Computed values

NbMoSe4, neutral Mo vacancy in a sheet, 36-atom cell, from the pure elements
functional: DFT-r2SCAN
defect formation enthalpy ΔHf: 4.69 eV

YMo2Si2C [No. 123], neutral Y vacancy, 48-atom cell, from the pure elements
functional: DFT-HSE06
remark: doubtful: it includes the strain energy of another functional's geometry
defect formation enthalpy ΔHf: 4.82 eV

TiTaNb2Co8 [No. 115], neutral Nb vacancy, 24-atom cell, from the pure elements
functional: DFT-PBEsol
defect formation enthalpy ΔHf: 2.78 eV

NbWMoCo5 [No. 38], neutral W vacancy, 32-atom cell, from the pure elements
functional: DFT-HSE06
remark: doubtful: it includes the strain energy of another functional's geometry
defect formation enthalpy ΔHf: -0.33 eV